DFT-PBEsol gives a (112̄0)-oriented BeZn₂SeTe₂ surface (P3m1) (10.2 Å thin film) an ionisation energy of 5.37 eV.

r2SCAN+D3(BJ)-ATM predicts that a (112̄0)-oriented ordered Cs₀.₅Na₀.₅CdSb surface (P3̄m1) (7.3 Å thin film) has an ionisation energy of 3.65 eV.

DFT-PBEsol predicts that the Sn_Se[0] defect (2-fold site) in a sheet of Sn₃Se₃S (28-atom supercell) (remark: doubtful) has an ionisation energy of 4.53 eV.

DFT-r2SCAN predicts that a (010)-oriented HgZn₂S₃ surface (Cmc2₁) (10.2 Å thin film) has an ionisation energy of 5.86 eV.

HSE12s predicts that the V_I[0] defect (next to 1 Ge and 2 Sr) in a sheet of SrGe₂I₆ (27-atom supercell) (remark: doubtful) has an ionisation energy of 5.15 eV.

DFT-r2SCAN predicts that a (100)-oriented Cs₂GeI₄ surface (I4/mmm) (11.6 Å thin film) has an ionisation energy of 4.84 eV.

DFT-HSE06 predicts that the (111) surface of Cs2UBr6 (Fm-3m) (6.4 Å film) has an ionisation energy of 6.28 eV.

DFT-PBEsol predicts that the (010) surface of CaZrO3 (Cmcm) (20.7 Å film) has an ionisation energy of 3.10 eV.

MGGAC predicts that an isolated sheet of hafnium disulphide (R3̄m) (number of layers: 2) has an ionisation energy of 7.11 eV.

r2SCAN+D3(BJ)-ATM predicts that a (100)-oriented ordered Cd₀.₄Zn₀.₆Se surface (I4̄m2) (6.1 Å thin film) has an ionisation energy of 5.81 eV.

HSE12s gives a (100)-oriented BaAg₂SiS₂Te₂ surface (C2) (14.2 Å thin film) (remark: doubtful: the cells may differ in a second way, such as a distortion that only some of them made, so their differences needn't come from the stated change) an ionisation energy of 5.76 eV.

N12 gives a thin (010)-oriented layer of ytterbium trifluoride (thickness t ≈ 10 Å) (remark: 4f levels left out) an ionisation energy of 9.36 eV.

r2SCAN+D3(BJ)-ATM predicts that a (010)-oriented ordered K₀.₅Na₀.₅C surface (Pnma) (13.6 Å thin film) has an ionisation energy of 4.92 eV.

DFT-r2SCAN gives the (11-20) surface of Cd3STe2 (P3m1) (4.4 Å film) an ionisation energy of 5.81 eV.

r2SCAN+rVV10 predicts that an isolated sheet of ordered Hf₀.₅Zr₀.₅S₀.₅Se₁.₅ (Cm) (number of layers: 2) (remark: doubtful) has an ionisation energy of 6.05 eV.

DFT-PBEsol predicts that a (100)-oriented InPS₂Se₂ surface (C2) (8.8 Å thin film) has an ionisation energy of 5.92 eV.

r2SCAN+rVV10 gives an isolated sheet of MoSTe an ionisation energy of 5.36 eV.

DFT (LDA) gives a (112̄0)-oriented CaHgI₂ surface (R3̄m) (19.7 Å thin film) an ionisation energy of 6.10 eV.

DFT-HSE06 predicts that the S_Se defect (site 1 of 3) in a sheet of ordered WSe₁.₅Te₀.₅ (S doping level: 5.56%) (remark: doubtful: differences from other cells or methods may come from unequal k-meshes, smearings or other settings) has an ionisation energy of 5.44 eV.

DFT (LDA) predicts that a thin (001)-oriented layer of KHgSe (film thickness ~7 Å, plane indexed on the ordered lattice, Rb replacing the outermost K atoms) has an ionisation energy of 3.12 eV.

DFT-HSE06 gives a (100)-oriented CuSbTe surface (Pnma) (12.8 Å thin film) an ionisation energy of 4.57 eV.

DFT (LDA) predicts that a (100)-oriented ordered Cd₀.₂Hg₀.₈S₀.₂Se₀.₈ surface (I4̄m2) (6.4 Å thin film) has an ionisation energy of 5.47 eV.

vdW-DF3-opt2 gives a (001)-oriented indium(III) phosphide surface (P4₂/mnm) (14.6 Å thin film) an ionisation energy of 5.28 eV. Experimentally, InP (phase not stated) has an ionisation energy of 5.69 eV (photothreshold).

HISS predicts that the (001) surface of MgZnSi2O6 (C2/c) (7.4 Å film) has an ionisation energy of 7.99 eV.

sX-LDA gives the (001) surface of Sr2SiF8 (C2/m) (4.4 Å film) an ionisation energy of 10.15 eV.

optB86b-vdW gives a neutral Cl-on-Br antisite in a sheet of ZrBrCl (36-atom cell) (remark: doubtful) an ionisation energy of 4.19 eV.

DFT (LDA) predicts that a (100)-oriented InAl₂P₂As surface (I4̄m2) (8.0 Å thin film) has an ionisation energy of 5.57 eV.

HSE12 predicts that an isolated sheet of Sr₂SeBr₂ (R3̄m) (number of layers: 3) has an ionisation energy of 7.58 eV.

HSE03+SOC gives a (100)-oriented Ca₃Ag₂F₈ surface (P2/m) (13.3 Å thin film) an ionisation energy of 6.57 eV.

DFT-r2SCAN predicts that a (010)-oriented LiCNS surface (Pnma) (9.1 Å thin film) has an ionisation energy of 6.32 eV.

rMS-RPBEl predicts that a (010)-oriented Ag₂HgGeS₃Se surface (Cm) (7.9 Å thin film) has an ionisation energy of 6.06 eV.

DFT-PBEsol predicts that a (101̄1)-oriented RaAs₂O₆ surface (P3̄1m) (7.0 Å thin film) has an ionisation energy of 6.01 eV.